Simulation summary

crystal  symmetry  case  method  remark  ionization potential (IP) [eV]  observed
Ga2AlNP2  Imm2  (100) surface, 5.4 Å film  PW91  -  4.9  -
h-MgO  P63/mmc  (11-20) surface, 5.2 Å film  DFT (PBE)  -  5.3  MgO (Fm-3m): ionisation energy = 9.1 eV (UPS)
rutile germanium dioxide  -  (101) slab, slab thickness = 7.3 Å  DFT (PBEsol)  -  7.3  -
In2SeS  R3m  sheet, 4 layers  hybrid DFT (HSE06)  doubtful  5.9  -
GeSi₂C₂Sn  Cm, #8  (010) slab, slab thickness = 3.4 Å  DFT (PBE)  -  4.9  -
orthorhombic antimony trioxide  Pccn, #56  (001) slab, slab thickness = 5.4 Å  DFT (PBEsol)  -  6.1  -
ZrHf₂S₆  -  neutral vacancy on the Zr sublattice in a sheet, calculated in a cell of 36 atoms  DFT (PBE)  -  6.4  -
HfNF  Pmn2₁, #31  (100) slab, slab thickness = 6.6 Å  HSEsol  -  5.6  -